First-principles data

Task: estimate the DFT (PBE) result for CrMoN2 (P-3m1) (remark: doubtful).
Answer: density of states within about 0.2 eV of the Fermi energy 0.680 states/eV per atom and average Fermi velocity 4.375 10⁵ m/s

Q: What does DFT (PBE) give for NaAuS2 (I41/amd)?
A: The density of states within about 0.2 eV of the Fermi energy is 0.276 states/eV per atom.

Task: estimate the DFT-LDA result for Hf₂NbMoC₄ (R3m).
Answer: density of states within about 0.2 eV of the Fermi energy 0.327 states/eV per atom

Q: What does r2SCAN meta-GGA give for Ti₂CuAl (P4/mmm) (+1% isotropic strain within the (001) plane)?
A: The density of states within about 0.2 eV of the Fermi energy is 0.937 states/eV per atom.

Q: What does DFT (PBE) give for AlB2-type TaB2 (P6/mmm)?
A: The density of states within about 0.2 eV of the Fermi energy is 0.342 states/eV per atom and the average Fermi velocity is 8.579 10⁵ m/s.

In experiments on Fe3Pt (Pm-3m), the ordered moment is 2.7 μB (ordered fcc, for Fe).
Task: estimate the DFT (PBEsol) result for L12 Fe3Pt (Pm-3m).
Answer: density of states within about 0.2 eV of the Fermi energy 1.089 states/eV per atom, average Fermi velocity 2.927 10⁵ m/s, spin polarization near EF -59.42 % and maximum site-projected spin moment 2.663 μ_B

Q: What does WC give for PtPdSnSi (Pmc2₁)?
A: The density of states within about 0.2 eV of the Fermi energy is 0.244 states/eV per atom.

Task: estimate the PBE+SOC result for Cu₃Mg (P3̄m1) (P = 2 GPa).
Answer: density of states within about 0.2 eV of the Fermi energy 0.289 states/eV per atom and average Fermi velocity 9.858 10⁵ m/s

Q: What does PBE+D3(BJ) give for Zn₂CdPb (F4̄3m) (remark: doubtful)?
A: The density of states within about 0.2 eV of the Fermi energy is 0.370 states/eV per atom.

Q: What does DFT (PBE) give for PdAuSn₄Sb₄ (C222)?
A: The density of states within about 0.2 eV of the Fermi energy is 0.493 states/eV per atom.

Task: estimate the AM05 result for W₂MoCrN₄ (P3̄m1) (uniaxially strained by -1% along [0001]) (remark: doubtful: the average over energy may be far from the value at the Fermi level itself, and can even change the other way).
Answer: density of states within about 0.2 eV of the Fermi energy 0.471 states/eV per atom

Task: estimate the DFT (PBE) result for LiMg2Sn (Cm) (+1.5% shear strain between [100] and [010]).
Answer: density of states within about 0.2 eV of the Fermi energy 0.329 states/eV per atom and average Fermi velocity 8.993 10⁵ m/s

Task: estimate the r2SCAN meta-GGA result for AlCu (Pmmn).
Answer: density of states within about 0.2 eV of the Fermi energy 0.221 states/eV per atom and average Fermi velocity 8.819 10⁵ m/s

Task: estimate the DFT (PBEsol) result for W2C (P-31m).
Answer: density of states within about 0.2 eV of the Fermi energy 0.568 states/eV per atom

Task: estimate the optB86b-vdW result for In (Fm-3m).
Answer: density of states within about 0.2 eV of the Fermi energy 0.464 states/eV per atom, average Fermi velocity 14.04 10⁵ m/s, stiffness matrix element C11 39.78 GPa, stiffness matrix element C12 39.64 GPa and stiffness matrix element C44 10.00 GPa

Q: What does DFT (PBE) give for delta-niobium(III) nitride (P = 1.5 GPa)?
A: The density of states within about 0.2 eV of the Fermi energy is 0.494 states/eV per atom and the average Fermi velocity is 8.226 10⁵ m/s.